An O atom (bonded to 2 In and 1 Ga; 3.20 Å from the defect) at an O vacancy holding two H (charge 0; as two H on metals; the missing O was bonded to 2 In and 2 Zn; nearest metals Zn at 2.1 Å, In at 2.2 Å, Zn at 2.6 Å, In at 3.2 Å and Ga at 3.4 Å) in InGaZnO4 (amorphous, low density, 5.24 g/cm³) was studied in DFT-r2SCAN (remark: not checked against measurements; a learned potential made the glass; includes a lasting rearrangement of the glass; with the core hole its sign may differ), where its initial-state O 1s binding-energy shift (relative to its element's mean in the defect-free film) equals -0.18 eV and its initial-state O 1s binding-energy shift (relative to the same atom without the defect) equals -0.19 eV.